First-principles data

## bare Co(0001), surface Co atom (bonded to H and 9 Co; level with the adsorbate-free surface's top heavy atom; one of 4 alike) beside reacted SiH3(NiPr2) (split into C6H15NSi (on Co) and 2 × H (on Co)), coverage 1.19 per nm²
PBEsol ΔSCF on r²SCAN+rVV10 geometries results
remark: its lab check passed, but had no case like this; its calibration, in a metal, may not carry over; other products may be lower; about the mean of a spin-split line
binding energy Eb of the cobalt 2p3/2 level with respect to the Fermi energy after calibration to one experimental line: 778.23 eV

## bare CoSi2(111), ending in a Si-Co-Si trilayer, surface Co atom (bonded to 7 Si, and to C of the adsorbate; 0.4 Å below the adsorbate-free surface's top heavy atom) beside reacted EtCOOH (split into C3H5O (on Co and Si) and OH (on Si)), coverage 0.91 per nm²
RPBE ΔSCF on r²SCAN+rVV10 geometries results
remark: its lab check passed, but had no case like this; its calibration, in a metal, may not carry over; other products may be lower
binding energy Eb of the cobalt 2p3/2 level with respect to the Fermi energy after calibration to one experimental line: 778.97 eV